Calculations on a film with its surfaces parallel to the (110) planes of LaNi3Zn2 (film thickness ~12 Å, plane indexed on the ordered lattice, Cu replacing the outermost Ni atoms) with r²SCAN yield a vacuum work function of 3.55 eV.
Calculations on the (010) surface of orthorhombic La2RhSn4 (space group Amm2, #38) (film 11.5 angstroms in thickness) with HSE yield a vacuum work function of 3.68 eV.
Calculations on the (100) surface of HfNb4N5 (space group I4/m) (14.1 Å film) with HISS yield a vacuum work function of 3.09 eV.
With GGA-PBEsol, we obtain for the (100) surface of tetragonal La4InTe3 (space group I4/mmm, #139) (film 16.0 angstroms in thickness) a vacuum work function of 3.19 eV.
Calculations on a film with its surfaces parallel to the (11-20) planes of NbPtCu (≈9-Å-thick layer) with DFT-LDA yield a vacuum work function of 5.01 eV.
With GGA-PBEsol, we obtain for the (111) surface of cubic Y6Al2N (space group Fm-3m, #225) (film 21.9 angstroms in thickness) a vacuum work function of 3.56 eV.
Calculations on the (001) surface of monoclinic ZrVSe4 (space group P2_1, #4) (film 13.1 angstroms in thickness) with optB88-vdW yield a vacuum work function of 4.48 eV.
Calculations on the (100) surface of tetragonal BaPd2SnSb (space group P4/nmm, #129) (film 7.0 angstroms in thickness) with HISS yield a vacuum work function of 3.61 eV.
With GGA-PBEsol, we obtain for the (110) surface of tetragonal Ta4Mo5 (space group I4/mmm, #139) (film 20.3 angstroms in thickness) a vacuum work function of 4.71 eV.
Calculations on the (10-10) surface of hexagonal Zr6VGa2 (space group P-62m, #189) (film 6.5 angstroms in thickness) with optB88-vdW yield a vacuum work function of 3.89 eV.
With GGA-PBEsol, we obtain for a film with its surfaces parallel to the (110) planes of MgCu5 (around 10 Å thick, {311} surface in the parent cubic setting, substitutional Au on the outermost Cu sites) a vacuum work function of 4.89 eV.
Calculations on the (110) surface of cubic CaLaInGa (space group F-43m, #216) (film 10.7 angstroms in thickness) with vdW-DF yield a vacuum work function of 2.51 eV.
Calculations on the (010) surface of orthorhombic Ti2CrCN2 (space group Immm, #71) (film 8.3 angstroms in thickness) with HISS yield a vacuum work function of 3.96 eV.
With HSEsol, we obtain for the (110) surface of Mg5Hf3 (space group P4/mmm) (8.8 Å film) a vacuum work function of 3.72 eV.
Calculations on the (100) surface of TlSe-type In0.5Ga0.5Se (space group I4/mcm, #140) (film 8.1 angstroms in thickness) with HSE yield a vacuum work function of 5.16 eV.
Calculations on a (001) film of Co3PtNi2 (about 10 Å thick, with Cu for the outermost Co) with GGA-PBEsol yield a vacuum work function of 4.88 eV.
Calculations on the (110) surface of tetragonal ordered In0.6Ga0.4Te (space group I4/mmm, #139) (film 6.1 angstroms in thickness) with GGA-PBEsol yield a vacuum work function of 4.42 eV.
Calculations on the (0001) surface of hexagonal NbGe2 (niobium digermanide) (space group P6_422, #181) (film 9.0 angstroms in thickness) with HSE12 yield a vacuum work function of 4.34 eV.
Calculations on the (100) surface of AgCu9 (space group C2/m) (8.1 Å film) with HSE yield a vacuum work function of 4.18 eV.
With GGA-PBEsol, we obtain for the (11-20) surface of rhombohedral MgLaPd4In2 (space group R-3m, #166) (film 11.3 angstroms in thickness) a vacuum work function of 4.01 eV.
Calculations on the (11-20) surface of Sc4RhInGa2 (space group R-3m) (11.8 Å film) with optPBE-vdW yield a vacuum work function of 4.00 eV.
Calculations on the (001) surface of monoclinic Fe2Co3Pt4 (space group C2/m, #12) (film 15.0 angstroms in thickness) with r²SCAN yield a vacuum work function of 4.35 eV.
With r2SCAN+rVV10, we obtain for the (110) surface of tetragonal SrCa2Zn3 (space group P4/mmm, #123) (film 7.8 angstroms in thickness) a vacuum work function of 3.09 eV.
Calculations on the (110) surface of tetragonal Rh8Cu (space group I4/mmm, #139) (film 5.6 angstroms in thickness) with r2SCAN+SOC yield a vacuum work function of 4.97 eV.